Calculated properties

wurtzite MgSe in P63mc by G0W0@HSE06 -> lowest direct QP gap from one-shot GW starting from HSE06 4.78 eV, minimum direct gap minus fundamental gap (G0W0 on HSE06) 0.00 eV; vs experimental value: MgSe (zinc blende, F-43m): band gap 4.05 eV (300 K)